bare Ir(111), Cl atom (in Cl2Si; bonded to Si, and to Ir of the surface) of reacted SiHCl3 (split into Cl2Si (on Ir), H (on Ir) and Cl (on Ir)), coverage 0.98 per nm²
functional: r²SCAN ΔSCF on r²SCAN+rVV10 geometries
remark: not checked against measurements; other products may be lower
ΔBE(Cl 2p3/2) vs. Cl bonded to Si in SiHCl3(g) (adsorbate-free surface work function Φ added): -2.17 eV
initial-state component of the Cl 2p3/2 binding energy shift with respect to Cl bound to Si in gaseous SiHCl3, vacuum-referenced by adding the adsorbate-free surface's work function: 0.89 eV
final-state component ΔE_final of the Cl 2p3/2 shift from Cl bonded to Si in SiHCl3 gas, after addition of the work function of the surface without adsorbate: -3.06 eV

bare, unpassivated (0001) surface of the α polymorph of Al2O3, Cl atom (bonded to Al of the surface) of the adsorbed product of the step MoCl5 → MoCl4* + Cl*, adsorbed at a surface density of 0.73 × 10¹⁴ per cm²
functional: PBEsol ΔSCF on r²SCAN+rVV10 geometries
remark: not checked against measurements; the product may have lower forms
ΔBE(Cl 2p3/2) vs. Cl bonded to H in HCl(g): -3.86 eV

bare Mo(110), Cl atom (in Cl4W; bonded to W, and to 3 Mo of the surface) of the adsorbed product of the step WCl5 → WCl4* + Cl*, coverage 0.89 per nm²
functional: PBEsol ΔSCF on r²SCAN+rVV10 geometries
remark: not checked against measurements; the product may have lower forms
ΔBE(Cl 2p3/2) vs. Cl bonded to H in HCl(g) (adsorbate-free surface work function Φ added): -3.08 eV

α-cristobalite SiO2(101) with 4.9 single silanols per nm², Cl atom (bonded to Ge; accepting an H bond from O; one of 2 alike) of intact adsorbed GeCl2, coverage 0.61 per nm²
functional: r²SCAN ΔSCF on r²SCAN+rVV10 geometries
remark: not checked against measurements
ΔBE(Cl 2p3/2) vs. Cl bonded to Ge in GeCl2(g): -1.06 eV
Cl 2p3/2 initial-state shift vs. Ge-bound Cl in GeCl2(g): -0.33 eV
screening contribution to the Cl 2p3/2 binding energy shift with respect to Cl bound to Ge in gaseous GeCl2: -0.73 eV

pristine CoSi2(111) terminated by a complete Si–Co–Si triple layer, Cl atom (in Cl3Ti; bonded to Ti) of reacted TiCl4 (split into Cl3Ti (on Co and Si) and Cl (on Co and Si)), adsorbed at a surface density of 0.91 × 10¹⁴ per cm²
functional: RPBE ΔSCF on r²SCAN+rVV10 geometries
remark: not checked against measurements; other products may be lower
ΔBE(Cl 2p3/2) vs. Cl bonded to Ti in TiCl4(g) (adsorbate-free surface work function Φ added): -3.06 eV

bare (-111) surface of monoclinic ZrO2, Cl atom (bonded to O of the surface) of reacted Cl2 (split into Cl (on O) and Cl (on Zr)), adsorbed at a surface density of 0.75 × 10¹⁴ per cm²
functional: r²SCAN ΔSCF on r²SCAN+rVV10 geometries
remark: not checked against measurements; other products may be lower; less sure, as electrons probably drifted into a level that the hole pulls down
Cl 2p3/2 binding energy minus that of Cl bonded to Cl in gaseous Cl2: -2.26 eV
Cl 2p3/2 final-state shift with respect to Cl bound to Cl in gas-phase Cl2: -1.98 eV

clean NiAl(110) surface, Cl atom (bonded to Mo) of intact adsorbed MoCl5, adsorbed at a surface density of 1.08 × 10¹⁴ per cm²
functional: PBEsol ΔSCF on r²SCAN+rVV10 geometries
remark: not checked against measurements; may be in another magnetic state; a charge-transfer final state, so the main line may lie higher
ΔBE(Cl 2p3/2) vs. Cl bonded to H in HCl(g) (adsorbate-free surface work function Φ added): -5.78 eV

clean GaAs(110) surface, Cl atom (bonded to Hf, and to Ga of the surface; one of 2 alike) of intact adsorbed HfCl4, adsorbed at a surface density of 0.74 × 10¹⁴ per cm²
functional: r²SCAN ΔSCF on r²SCAN+rVV10 geometries
remark: not checked against measurements
ΔBE(Cl 2p3/2) vs. Cl bonded to Hf in HfCl4(g): -2.13 eV
Cl 2p3/2 initial-state shift vs. Hf-bound Cl in HfCl4(g): -0.18 eV
screening contribution to the Cl 2p3/2 binding energy shift with respect to Cl bound to Hf in gaseous HfCl4: -1.95 eV

bare Al(111) slab, Cl atom (bonded to Al of the surface) of reacted HCl (split into Cl (on Al) and H (on Al)), adsorbed at a surface density of 0.91 × 10¹⁴ per cm²
functional: r²SCAN ΔSCF on r²SCAN+rVV10 geometries
remark: not checked against measurements; other products may be lower
ΔBE(Cl 2p3/2) vs. Cl bonded to H in HCl(g) (adsorbate-free surface work function Φ added): -5.25 eV
initial-state component of the Cl 2p3/2 binding energy shift with respect to Cl bound to H in gaseous HCl, vacuum-referenced by adding the adsorbate-free surface's work function: -1.55 eV
final-state component ΔE_final of the Cl 2p3/2 shift from Cl bonded to H in HCl gas, after addition of the work function of the surface without adsorbate: -3.70 eV

(2×1)-reconstructed Si(100) surface with one Si–NH2 and one Si–H per dimer, all Si–NH2 on the same side of the row, Cl atom (bonded to Si of the surface) of reacted ClF3 (split into Cl (on Si) and 3 × F (on Si)), adsorbed at a surface density of 0.85 × 10¹⁴ per cm²
functional: PBEsol ΔSCF on r²SCAN+rVV10 geometries
remark: not checked against measurements; other products may be lower
ΔBE(Cl 2p3/2) vs. gas-phase ClF3 (reference Cl bonded to 3 F): -8.50 eV

O(2×2)/Ru(0001) surface with hcp-site O at 1/4 ML coverage, Cl atom (bonded to Si; one of 3 alike) of intact adsorbed SiCl4, adsorbed at a surface density of 0.99 × 10¹⁴ per cm²
functional: PBEsol ΔSCF on r²SCAN+rVV10 geometries
remark: not checked against measurements; at best metastable, as a reacted form is lower
ΔBE(Cl 2p3/2) vs. Cl bonded to Si in SiCl4(g) (adsorbate-free surface work function Φ added): -1.13 eV

hydroxylated monoclinic HfO2(-111), with 2.3 terminal OH and 2.3 bridging OH per nm², Cl atom (bonded to Hf of the surface; accepting an H bond from O) of reacted Si2Cl6 (split into Cl5Si2 (on Hf and O) and Cl (on Hf)), coverage 0.76 per nm²
functional: HSE06 ΔSCF on r²SCAN+rVV10 geometries
remark: not checked against measurements; other products may be lower
ΔBE(Cl 2p3/2) vs. Cl bonded to Si in Si2Cl6(g): -3.76 eV

AlN(0001), with NH2 on three in four of the top Al atoms and NH3 on the rest, Cl atom (bonded to Al of the surface; accepting 4 H bonds from N) of reacted SiCl4 (split into Cl3H2NSi (with NH2 from the slab, with no bond to the surface) and Cl (on Al)), coverage 1.00 per nm²
functional: PBEsol ΔSCF on r²SCAN+rVV10 geometries
remark: not checked against measurements; the slab has an unscreened polarization field; other products may be lower
ΔBE(Cl 2p3/2) vs. Cl bonded to Si in SiCl4(g): -3.72 eV

amorphous InGaZnO4 with 6.9 OH per nm², Cl atom (in ClMoO2; bonded to Mo) of reacted MoO2Cl2 (split into ClMoO2 (on O) and Cl (on Ga)), coverage 0.86 per nm²
functional: HSE06 ΔSCF on r²SCAN+rVV10 geometries
remark: not checked against measurements; one small patch, and a learned potential made the glass; the surface is metastable, as it has a lower form; other products may be lower
ΔBE(Cl 2p3/2) vs. Cl bonded to Mo in MoO2Cl2(g): -1.97 eV

bare Rh(111) slab, Cl atom (in Cl2Si; bonded to Si, and to Rh of the surface) of reacted SiH2Cl2 (split into Cl2Si (on Rh) and 2 × H (on Rh)), adsorbed at a surface density of 1.01 × 10¹⁴ per cm²
functional: r²SCAN ΔSCF on r²SCAN+rVV10 geometries
remark: not checked against measurements; other products may be lower
ΔBE(Cl 2p3/2) vs. Cl bonded to Si in SiH2Cl2(g) (adsorbate-free surface work function Φ added): -2.48 eV
initial-state component of the Cl 2p3/2 binding energy shift with respect to Cl bound to Si in gaseous SiH2Cl2, vacuum-referenced by adding the adsorbate-free surface's work function: 0.72 eV
final-state component ΔE_final of the Cl 2p3/2 shift from Cl bonded to Si in SiH2Cl2 gas, after addition of the work function of the surface without adsorbate: -3.20 eV

bare Ta(110) slab, Cl atom (bonded to 3 Ta of the surface; Cl-surface Ta 2.52 to 2.63 Å; one of 2 alike) of reacted AlCl3 (split into Al (on Ta) and 3 × Cl (on Ta)), adsorbed at a surface density of 0.81 × 10¹⁴ per cm²
functional: r²SCAN ΔSCF on r²SCAN+rVV10 geometries
remark: not checked against measurements; other products may be lower
ΔBE(Cl 2p3/2) vs. Cl bonded to Al in AlCl3(g) (adsorbate-free surface work function Φ added): -2.03 eV
initial-state component of the Cl 2p3/2 binding energy shift with respect to Cl bound to Al in gaseous AlCl3, vacuum-referenced by adding the adsorbate-free surface's work function: 1.25 eV
final-state component ΔE_final of the Cl 2p3/2 shift from Cl bonded to Al in AlCl3 gas, after addition of the work function of the surface without adsorbate: -3.28 eV

clean MgO(100) surface, Cl atom (bonded to Al, and to Mg of the surface; one of 2 alike) of intact adsorbed AlCl3, adsorbed at a surface density of 0.71 × 10¹⁴ per cm²
functional: r²SCAN ΔSCF on r²SCAN+rVV10 geometries
remark: not checked against measurements
ΔBE(Cl 2p3/2) vs. Cl bonded to Al in AlCl3(g): -2.57 eV
Cl 2p3/2 initial-state shift vs. Al-bound Cl in AlCl3(g): -1.51 eV
screening contribution to the Cl 2p3/2 binding energy shift with respect to Cl bound to Al in gaseous AlCl3: -1.06 eV

bare NiSi(010), in the setting Pnma, whose b is the shortest axis, Cl atom (bonded to Si of the surface; Cl-surface Si 2.12 Å) of reacted GeCl4 (split into Cl3Ge (on Ni and Si) and Cl (on Si)), coverage 0.89 per nm²
functional: RPBE ΔSCF on r²SCAN+rVV10 geometries
remark: not checked against measurements; the thin slab distorts; the surface is metastable, as it has a lower form; other products may be lower
ΔBE(Cl 2p3/2) vs. Cl bonded to Ge in GeCl4(g) (adsorbate-free surface work function Φ added): -3.23 eV

bare Cu(111) slab, Cl atom (bonded to 3 Cu of the surface) of reacted SiMe2Cl2 (split into C2H6ClSi (on Cu) and Cl (on Cu)), adsorbed at a surface density of 1.14 × 10¹⁴ per cm²
functional: RPBE ΔSCF on r²SCAN+rVV10 geometries
remark: not checked against measurements; other products may be lower
core-level Cl 2p3/2 binding-energy shift (relative to Cl bonded to Si in gaseous SiMe2Cl2, after adding the adsorbate-free surface's work function): -2.71 eV

bare W(110), Cl atom (in Cl3MoO; bonded to Mo, and to 3 W of the surface) of the adsorbed product of the step MoOCl4 → MoOCl3* + Cl*, coverage 0.88 per nm²
functional: r²SCAN ΔSCF on r²SCAN+rVV10 geometries
remark: not checked against measurements; not fully relaxed in its magnetic state; the product may have lower forms
ΔBE(Cl 2p3/2) vs. Cl bonded to Mo in MoOCl4(g) (adsorbate-free surface work function Φ added): -1.25 eV
initial-state component of the Cl 2p3/2 binding energy shift with respect to Cl bound to Mo in gaseous MoOCl4, vacuum-referenced by adding the adsorbate-free surface's work function: 1.17 eV
final-state component ΔE_final of the Cl 2p3/2 shift from Cl bonded to Mo in MoOCl4 gas, after addition of the work function of the surface without adsorbate: -2.42 eV

bare, distorted (100) surface of cubic TaN, Cl atom (bonded to Ta of the surface) of reacted HCl (split into Cl (on Ta) and H (on Ta)), adsorbed at a surface density of 0.65 × 10¹⁴ per cm²
functional: r²SCAN ΔSCF on r²SCAN+rVV10 geometries
remark: not checked against measurements; the thin slab distorts; the surface is metastable, as it has a lower form; the slab is probably too thin, so it may be 0.4 eV off; other products may be lower
ΔBE(Cl 2p3/2) vs. Cl bonded to H in HCl(g) (adsorbate-free surface work function Φ added): -5.68 eV
initial-state component of the Cl 2p3/2 binding energy shift with respect to Cl bound to H in gaseous HCl, vacuum-referenced by adding the adsorbate-free surface's work function: -2.07 eV
final-state component ΔE_final of the Cl 2p3/2 shift from Cl bonded to H in HCl gas, after addition of the work function of the surface without adsorbate: -3.61 eV

clean RuAl(110) surface, Cl atom (in Cl2Si; bonded to Si) of reacted SiCl4 (split into Cl2Si (on Ru) and 2 × Cl (on Al and Ru)), adsorbed at a surface density of 1.00 × 10¹⁴ per cm²
functional: r²SCAN ΔSCF on r²SCAN+rVV10 geometries
remark: not checked against measurements; other products may be lower
ΔBE(Cl 2p3/2) vs. Cl bonded to Si in SiCl4(g) (adsorbate-free surface work function Φ added): -2.72 eV
initial-state component of the Cl 2p3/2 binding energy shift with respect to Cl bound to Si in gaseous SiCl4, vacuum-referenced by adding the adsorbate-free surface's work function: -0.28 eV
final-state component ΔE_final of the Cl 2p3/2 shift from Cl bonded to Si in SiCl4 gas, after addition of the work function of the surface without adsorbate: -2.44 eV

(0001)-oriented β-Si3N4 with surface concentrations of 6.0 × 10¹⁴ NH2/cm² and 6.0 × 10¹⁴ NH/cm², Cl atom (no bond to the surface; accepting 5 H bonds from N) of reacted HCl (split into Cl (with no bond to the surface) and H (on N)), adsorbed at a surface density of 0.67 × 10¹⁴ per cm²
functional: HSE06 ΔSCF on r²SCAN+rVV10 geometries
remark: not checked against measurements; other products may be lower
ΔBE(Cl 2p3/2) vs. Cl bonded to H in HCl(g): -6.12 eV

bare Co(0001), Cl atom (bonded to 3 Co of the surface; one of 2 alike) of reacted BCl3 (split into BCl (on Co) and 2 × Cl (on Co)), coverage 1.19 per nm²
functional: PBEsol ΔSCF on r²SCAN+rVV10 geometries
remark: not checked against measurements; other products may be lower
ΔBE(Cl 2p3/2) vs. Cl bonded to B in BCl3(g) (adsorbate-free surface work function Φ added): -3.07 eV